Calculated properties

## Mo diffusion along the coincidence interface of Cu(111) with β-Si3N4(0001), matched at 9:1 surface cells, rotated by 0°, Si3N4 strained by -0.3% and -0.3%
DFT (PBEsol) results
remark: the same calculation in r2SCAN missed its lab check; an idealized interface
segregation energy, E_seg, with respect to the most stable bulk site in Cu (negative for attraction): -0.47 eV

## H-terminated Si(100)-(2×1) (one H per dimer atom), band of the rock of CH3 bonded to C (mixed with the C-C stretch of CH3 bonded to C; rock of CH3 bonded to N; the lower in wavenumber of 2 such; 3 modes per cell) at the reacting site after the step Si-H* + Hf(NEtMe)4 → Si-Hf(NEtMe)3* + HNEtMe, in-plane cell area of 1.2 nm²
r²SCAN+rVV10 results
remark: not checked against measurements; the product may have lower forms
IR intensity per cell with the field normal to the surface: 2.4 km/mol

## a-HfO₂ (6.7 F/nm²), surface Hf atom (bonded to 6 O, and to F of the adsorbate; 3.8 Å below the adsorbate-free surface's top heavy atom; one of 2 alike) beside reacted NF3 (split into NO (with O from the slab, with no bond to the surface) and 3 × F (on Hf)), at a coverage of 0.84/nm²
r²SCAN ΔSCF on r²SCAN+rVV10 geometries results
remark: its lab check passed, but had no case like this; one small patch, and a learned potential made the glass; the surface is metastable, as it has a lower form; its calibration, in a metal, may not carry over; other products may be lower; less sure for a transition metal in a compound
EB(Hf 4f7/2) (adsorbate-free surface E_vac = 0, calibrated to one experimental line): 22.47 eV

## amorphous In-Ga-Zn-O (In:Ga:Zn = 3:2:1), O atom (bonded to 1 In, 1 Ga and 1 Zn; 2.96 Å from the defect) at an O vacancy (charge 0; the missing O was bonded to 2 In, 1 Ga and 1 Zn; nearest metals Ga at 1.5 Å, In at 2.1 Å, In at 2.6 Å, Zn at 2.9 Å and Zn at 3.0 Å)
r2SCAN meta-GGA results
remark: such values missed their lab check; a learned potential made the glass
¹⁷O C_Q: 4.23 MHz
EFG asymmetry parameter η: 0.30

## amorphous Ga-Zn oxide (Ga:Zn = 1:5), 60 Zn atoms, defect-free, quenched sample 5
LAK on r²SCAN geometries results
remark: such values missed their lab check; a learned potential made the glass
mean abs(C_Q) of Zn-67 over all sites: 23.6 MHz
mean absolute ⁶⁷Zn C_Q of the 52 ZnO4 sites: 23.1 MHz
mean absolute ⁶⁷Zn C_Q of the 6 ZnO5 sites: 19.1 MHz

## hydroxylated rutile SnO2(110), with 4.7 terminal OH and 4.7 bridging OH per nm², ordered monolayer of the aminosilane C8H21NSi (O-H* + R-SiMe2(NMe2) → O-SiMe2R* + HNMe2, R = butyl)
optB88-vdW on rev-vdW-DF2 geometries results
remark: not checked against measurements; sensitive to the slab's thickness; a small difference, which magnifies errors
differential reaction energy per molecule from 2.33 to 3.11 molecules/nm² (negative = favorable): 0.3 eV

## the aqueous conversion of [TiF3(OH)(H2O)2]⁻ (octahedral, doublet) to [TiF3(OH)(H2O)]⁻ (trigonal bipyramidal, doublet), balanced by liquid water
r²SCAN-D4/SMD//B3LYP-D4 with no outer waters results
remark: not checked against measurements
standard-state Gibbs free energy change (25 °C): 6.4 kJ/mol

## BaTiO₃ (perovskite, 8 f.u. cell, 1 Pb in place of Ba), SG R3m, σij = 0, pseudocubic a ≤ b ≤ c
DFT-LDA results
remark: not checked against measurements; the cell is polar, so this may be a frozen ferroelectric's response; includes local shifts around the defects
P_ionic from formal oxidation states: 19.6 μC/cm²

## otherwise clean germanium (001)-(2×1) surface, reaction PH* → P* + H* (decomposition of an adsorbed fragment; the group's H moves to a surface Ge atom that is two bonds from its site) bridging the two atoms of one dimer (Ge and Ge), A = 2.56 nm² per surface cell
r²SCAN+rVV10 results
remark: other bonds change too; the surface rearranged as it relaxed
transition-state interatomic distance of the H–Ge bond made in the reaction: 1.66 Å
d(P–H) at the TS (bond cleaved): 2.24 Å
lower bound on the imaginary frequency of the transition state: 592 1/cm

## Co substituting for Si at the (131) twin boundary in C54 TiSi2, one solute atom per 0.73 nm², with a the shortest axis and c the longest
DFT (PBEsol) results
remark: not checked against measurements
E_seg,min (from a substitutional site in bulk TiSi₂, negative if bound): -1.48 eV

## bulk AlAs (F-43m) in which Si substitutes for 6.25% of the As (N_Si = 1.4×10²¹ cm⁻³), periodically repeated neutral dopants, lattice constants fixed at the undoped r2SCAN values, no SOC
LAK on r²SCAN geometries results
remark: not checked against measurements
dopant-induced shift of the lowest CBM sublevel: 0.043 eV
spectral weight (split conduction band edge, lowest level): 67 %
ΔE of the second-lowest split CBM level (doped minus undoped): 0.137 eV
spectral weight of the second-lowest CBM-derived level: 33 %

## CH₃CH₂CH₃(ads) → CH₃CH₂CH₂(ads) + H(ads) on Si-terminated Mo₅Si₃(110)
RPBE//rev-vdW-DF2 results
apparent activation barrier, referenced to the gas-phase reactant: 1.57 eV

## anatase TiO₂, missing Ti atom (VTi), spin magnetic moments of 1 and 0 μB in charge states -1 and -2, respectively, metastable in charge state -1
HSE06 + one-dimensional multiphonon theory results
remark: one charge is never the lowest (negative U); the carrier changes its orbital on the way; the host also self-traps holes; from an extrapolated curve; near or past the s-wave limit, so it only shows fast capture; such values missed their lab check badly, and real capture can be far faster
σp(T = 300 K) for direct multiphonon capture of a hole at a defect of charge -2: 1.2e-13 cm²
σp(T = 150 K) for direct multiphonon capture of a hole at a defect of charge -2: 2.6e-13 cm²
σp(T = 450 K) for direct multiphonon capture of a hole at a defect of charge -2: 7.7e-14 cm²
Cp (300 K, direct multiphonon capture, defect charge q = -2 before capture): 1.2e-06 cm³/s
local Arrhenius activation energy of the cross-section for capturing a hole at charge -2, near 300 K: -0.03 eV

## β-Si₃N₄ (0001) with surface densities of 6.0 F and 6.0 NH per square nanometre, one impact of a neutral 25 eV Ar atom, incident at 90° to the surface plane, undeflected path 0.15 Å from H and 0.52 Å from N, respectively 0.7 Å above and 0.2 Å below the highest host atom, depth positive below that atom, target temperature 0 K
r²SCAN molecular dynamics results
remark: one trajectory, not a mean
nearest-neighbor distance dNN of the projectile at 1.2 fs: 2.96 Å
nearest-neighbor distance dNN of the projectile at 7.1 fs: 2.31 Å
nearest-neighbor distance dNN of the projectile at 13 fs: 1.70 Å
nearest-neighbor distance dNN of the projectile at 19 fs: 1.39 Å
nearest-neighbor distance dNN of the projectile at 26.7 fs: 1.64 Å
nearest-neighbor distance dNN of the projectile at 27.6 fs: 1.57 Å

## Mn-doped Mo(110)/bilayer graphene coincidence interface, 1 solute per 1.12 nm², 16:22 surface-cell coincidence, twist 6.2°, graphene strain -0.1% and -2.6%
r²SCAN+rVV10 results
remark: not checked against measurements; an idealized interface, with no sites tried inside the graphene
ΔE_seg^s, bulk Mo substitutional site → Mo fracture surface (negative if segregation is favored): -0.69 eV

## diffusion of the pair of substitutional W and a vacancy on Si sites along the (110) twin boundary in MnP-type NiSi
r2SCAN meta-GGA results
remark: not checked against measurements
defect segregation energy, E_seg, from the NiSi bulk to the boundary (negative for attraction): -1.83 eV

## quartz (SiO₂) [P3₂21], K–C complex (Kᵢ–C_O), total magnetic moment 1 μB for q = 0 and 0 μB for q = -1
HSE06 hybrid DFT results
remark: such barriers missed their lab check, and real ones can be far lower
electron capture barrier Eb (classical, CCD, initial charge state q = 0): 1.25 eV
ΔEb for e⁻ capture (Marcus), initial charge state 0: 1.27 eV
nonradiative hole capture barrier in the Marcus approximation, charge state -1 before capture: 1.91 eV

## α-GaN, Be–Be complex (Beᵢ–Be_Ga), charge +1, Cs symmetry, atom: the defect's Be with the longer distance to its nearest N, with 4 N, 1 Be and 3 Ga as neighbours
r2SCAN meta-GGA results
Einstein frequency along the stiffest axis (all other atoms fixed): 732 1/cm
middle principal Einstein frequency of the atom with the rest of the lattice held fixed: 646 1/cm
Einstein wavenumber along the softest principal axis (all other atoms fixed): 445 1/cm

## alpha-Al2O3 [R-3c], Y on Al's site next to interstitial O, charge 0, C1 symmetry
PBEsol at r²SCAN's lattice results
O–O bond length at the defect: 1.421 Å

## amorphous In-Ga-Zn oxide (In:Ga:Zn = 1:2:1), O atom (neighbours Ga at 1.81 Å (which has 4 O), Ga at 1.85 Å (4 O), Zn at 1.98 Å (4 O)), defect-free, quenched sample 5, rearranged to a lower form, 1 eV broadening, energy scale calibrated to ZnO's measured peak
r²SCAN with a full core hole results
remark: such values missed their lab check; a learned potential made the glass
O K-edge onset energy (σ = 0.25 Mb): 532.54 eV
E_centroid (O K-edge XAS, 528–548 eV): 539.08 eV
O K-edge NEXAFS peak position (1st of 3): 535.1 eV
O K-edge absorption peak energy (2nd of 3 peaks): 537.6 eV
photon energy at the 3rd of 3 O K-edge absorption maxima: 543.8 eV

## monoclinic ZrO₂ (-111) slab, initially bare and then modified by exchanging O for 2 F (10.5 per nm²), recoil ejection of ZrF from the surface, E_kick = 19.78 eV away from the surface along its normal, on ZrF as a whole incl. bridging ligands, single run, 3 Zr-O, 4 Zr-F and 1 F-Zr anchoring bonds, Zr 4.33 Å below the topmost atom, 1.33 nm² cell, 0 K
r²SCAN molecular dynamics results
remark: may be off, as the trajectory didn't conserve energy well
angle of departure from the surface normal as the recoiling ZrF₂O comes clear: 30 °
lateral kinetic energy of ZrF₂O as it clears the surface: 0.50 eV
ro-vibrational KE of ZrF₂O upon detachment from the surface: 1.75 eV
kinetic energy of the substrate when the ZrF₂O group clears the surface: 5.02 eV
maximum substrate atom displacement at the moment of ZrF₂O escape: 1.25 Å

## clean InP(111)A-2×2, reaction AsH3(g) → AsH2* + H* (dissociative adsorption; AsH2 goes to the In atom and H to the P atom) at two bonded surface atoms (bare In and bare P), 1.80 nm² cell
ωB97M-V//r²SCAN+rVV10 results
remark: r2SCAN+rVV10 missed its lab check on barriers
barrier height referenced to the adsorbed state: 1.19 eV
transition state energy with respect to the isolated reactants: 0.80 eV
reverse barrier height Eb,rev: 1.66 eV

## interstitial H near the a-La₂O₃/a-HfO₂ interface, distance to interface 1 = 0.7 Å, in a-La₂O₃, CN(O) = 1 at q = +1, CN(Hf) = 1 and CN(La) = 2 at q = -1, EF - E_VBM(a-La₂O₃) = 0, μ referenced to H₂ molecules
r2SCAN meta-GGA results
remark: one site in one model; not converged with the cell's size; not checked against measurements
defect formation energy E_f for q = -1: 2.67 eV

## second transition state in the aqueous cleavage of the Ge-O bond of Ge(OH)3-OH by HF with H3O⁺, 3 further explicit waters, etchant at 1 mol/L, its parts already together, associative path; at this point: Ge-O breaks
B3LYP-D4/C-PCM results
Ge–O distance to the leaving group: 2.756 Å
imaginary frequency (absolute value): 74 1/cm

## Ca-doped m-Hf₀.₅Zr₀.₅O₂ (P21/c), 6.25 cat% Ca, with 3.12% compensating O vacancies, epitaxial constraint: polar phase (001), biaxial strain +2%, orientation of lowest energy for this phase, 1 SQS, Hf₁₅Zr₁₅Ca₂O₆₂
DFT-LDA results
remark: not checked against measurements
ΔE relative to the polar Pca2_1 film: -58.5 meV per formula unit

## wurtzite-type ZnO with lithium substituted on 4.17% and scandium on 4.17% of the cation sites, stress-free, one Zn₄₄Li₂Sc₂O₄₈ SQS, homogeneous ferroelectric reversal along the path through the layered-hexagonal nonpolar reference
DFT (PBEsol) results
remark: not checked against measurements
ferroelectric switching barrier: 94.1 meV per formula unit
end-point energy difference of the switching path (final minus initial) at fixed dopant arrangement: -0.1 meV per formula unit
½ΔP on switching, c-axis component: 84.3 μC/cm²

## Zr at the fcc Cu Σ13 (431)[-111] symmetric tilt boundary, A = 0.98 nm² per solute
RPBE results
remark: only its sign in r2SCAN was checked against measurements
Rice-Wang change in work of separation per solute atom, solute at its most stable site on either fracture surface (negative if embrittling): 0.64 eV

## amorphous ternary oxide containing indium and gallium in a mole ratio of 1 to 5, Ga atom (bonded to 5 O; 3.89 Å from the defect) at interstitial H (charge -1; as H on metal; nearest metals In at 1.8 Å, In at 2.0 Å, Ga at 2.8 Å, Ga at 2.8 Å and In at 3.2 Å)
r2SCAN meta-GGA results
remark: such values missed their lab check; a learned potential made the glass; usually not the lowest form at this charge; includes a lasting rearrangement of the glass
gallium-71 quadrupolar coupling C_Q: 24.4 MHz
EFG asymmetry parameter η: 0.41

## loss of one H atom from adsorbed CHCHCH to the Rh(100) surface, leaving CHCHC* and H*
harmonic transition-state theory on RPBE//rev-vdW-DF2 results
log10 of the forward rate constant in s⁻¹ at 200 °C: 4.7
log10 of the forward rate constant in s⁻¹ at 300 °C: 6.2
log10 of the forward rate constant in s⁻¹ at 400 °C: 7.2
log10(k_rev/s⁻¹) at 300 °C, per site at unit coverages: 7.5

## amorphous InGaZnO4 with 6.9 OH per nm², band of the symmetric C-H stretch of CH3 bonded to C (one mode per cell) at the reacting site after the step O-H* + ZnEt2 → O-ZnEt* + C2H6, 1.2 nm² cell
r²SCAN+rVV10 results
remark: one small patch, and a learned potential made the glass; the product may have lower forms
average length of the stretching bonds: 1.096 Å

## hydrolysis of the Al–P bond in the AlP cluster model AlCl₂(H₂O)-PH₂ by H2O in aqueous solution, neat H₂O, hydrolytic route, 3 added explicit H₂O
ωB97M-V/C-PCM//B3LYP-D4 results
remark: this method missed its lab check; the change with temperature is unreliable; the metal has fewer neighbors than in many solids, so may react far more easily than its film; the metal may hold too few waters; ωB97M-V's barriers on metals are below measured ones
log₁₀(k_TST/s⁻¹) per bond (pure H₂O, 80 °C): 7.2
log₁₀(k_TST/s⁻¹) per bond (pure H₂O, 160 °C): 7.4

## diffusion of the O interstitial or interstitialcy along the (10-13) twin boundary in WC-type TaN
DFT (PBEsol) results
remark: not checked against measurements
defect segregation energy, E_seg, from the TaN bulk to the boundary (negative for attraction): -3.26 eV